Computed values

PBEsol ΔSCF on r2SCAN+rVV10 geometries gives a surface Ru atom (bonded to 6 Al and 4 Ru, and to W of the adsorbate; 0.1 Å above the adsorbate-free surface's top heavy atom) beside reacted WF6 (split into F4W (on Al and Ru) and 2 × F (on Al and Ru)) on bare RuAl(110) surface (surface coverage 1.00 nm⁻²) (remark: its lab check passed, but had no case like this; its calibration, in a metal, may not carry over; other products may be lower) a BE(Ru 3d5/2) relative to the Fermi edge with single-line experimental calibration of 279.40 eV.